formula	case	functional	remark	E_vac at the face with positive polarisation charge referenced to E_vac at the face with negative polarisation charge [eV]
isolated slab with 8 metal-atom layers built from bulk ferroelectric Pca21 HfO2 in the (011) orientation	polar c axis, +3% in-plane biaxial strain, 1 OH⁻ on the P+ face and 1 H⁺ on the P− face per 39 Å²	PBEsol on r2SCAN+rVV10 geometries	not checked against measurements; sensitive to the arrangement of H	1.64